Simulation summary

Compound & Space group & Functional & Bulk modulus [GPa] \\
\hline
Mo2Ru3Ag3 & Amm2 & MACE-MPA-0 (machine-learned potential) & 153 \\